According to r2SCAN molecular dynamics, a knocked-on tungsten atom in WS2 (2H structure, 6-fold S coordination, 150 atoms per simulation cell, 0 K, r2SCAN+rVV10 lattice, initial velocity ≈3° from [0001] and 48° from one of the atom's outgoing bond vectors, along a line missing the S 4.7 Å ahead by 0.2 Å, single 15.7 eV recoil event) has a PE at 93.67 fs, referenced to the perfect lattice of 12.01 eV, a PE at 141.45 fs, referenced to the perfect lattice of 11.95 eV, a PE at 209.66 fs, referenced to the perfect lattice of 12.03 eV, a PE at 314.23 fs, referenced to the perfect lattice of 11.72 eV and a PE at 473.35 fs, referenced to the perfect lattice of 10.57 eV. At the HSE06 on r2SCAN geometries level, a knocked-on nitrogen atom in BN (space group F-43m) (4-fold coordinated by B, 184 atoms in the cell, 0 K, knock-on direction ≈3° from [111] and 68° from an outward bond vector, B atom 4.7 Å ahead and 0.2 Å off that line, one run with recoil energy 32.6 eV) (remark: not checked against measurements) shows a max. PE over trajectory frames (perfect lattice taken as zero) of 25.34 eV. According to r2SCAN molecular dynamics, a knocked-on hafnium atom in HfO2 (baddeleyite-type P2_1/c (a < b < c, β = 99°), 7-fold coordinated by O, 192 atoms, T = 0 K, PKA direction [-1 0.71 -0.52], 22° from the direction toward a bonded neighbour, passing 0.8 Å from the O atom 4.9 Å ahead, one run at E_PKA = 32.6 eV) has a PE at 92.64 fs, referenced to the perfect lattice of 21.65 eV, a PE at 139.06 fs, referenced to the perfect lattice of 23.80 eV, a PE at 205.8 fs, referenced to the perfect lattice of 22.14 eV, a PE at 310.79 fs, referenced to the perfect lattice of 18.00 eV, a PE at 464.54 fs, referenced to the perfect lattice of 13.35 eV and a PE at 697.03 fs, referenced to the perfect lattice of 11.38 eV. At the r2SCAN molecular dynamics level, a recoiling In atom in InGaAs2 (CuAu-ordered zinc blende structure, bonded to 4 As, 144-atom cell at 0 K, kicked along [0.59 -0.24 1], 47° from pointing at a bonded neighbour, on a line that passes 1.1 Å from the As atom 4.7 Å ahead, one trajectory after a recoil of 13.1 eV) shows a PE at 7.61 fs, referenced to the perfect lattice of 0.50 eV, a PE at 10.05 fs, referenced to the perfect lattice of 0.83 eV, a PE at 15.06 fs, referenced to the perfect lattice of 1.63 eV, a PE at 22.98 fs, referenced to the perfect lattice of 2.71 eV, a PE at 34.41 fs, referenced to the perfect lattice of 3.13 eV and a PE at 49.86 fs, referenced to the perfect lattice of 4.07 eV. According to r2SCAN molecular dynamics, a recoiling P atom in GaP (space group F-43m) (bonded to 4 Ga, 144-atom cell at 0 K, kicked along [1 0.08 0.09], 55° from pointing at a bonded neighbour, on a line that passes 1.4 Å from the Ga atom 4.3 Å ahead, one trajectory after a recoil of 15.7 eV) has a PE at 3.43 fs, referenced to the perfect lattice of 0.72 eV, a PE at 5.78 fs, referenced to the perfect lattice of 1.87 eV, a PE at 8.23 fs, referenced to the perfect lattice of 3.30 eV, a PE at 12.21 fs, referenced to the perfect lattice of 5.33 eV, a PE at 18.13 fs, referenced to the perfect lattice of 6.70 eV and a PE at 26.27 fs, referenced to the perfect lattice of 7.31 eV. According to PBEsol on r2SCAN geometries, a knocked-on selenium atom in WSe2 (2H, 3-fold W-coordinated PKA, 150 atoms, T = 0 K, r2SCAN+rVV10 lattice constants, PKA direction [0.7 0.3 -1 0.48] at 31° to a bond, impact parameter 0.9 Å on the Se atom 4.6 Å ahead, one run, E_PKA = 67.5 eV) (remark: not checked against measurements) has a max. PE over trajectory frames (perfect lattice taken as zero) of 47.69 eV. According to DFT (r2SCAN), a recoiling In atom in InP (space group F-43m) (bonded to 4 P, 144-atom cell at 0 K, kicked along [0.27 -0.77 1], 48° from pointing at a bonded neighbour, on a line that passes 1.0 Å from the In atom 4.0 Å ahead, one trajectory after a recoil of 15.7 eV) (remark: not checked against measurements) has a max. PE over trajectory frames (perfect lattice taken as zero) of 12.05 eV.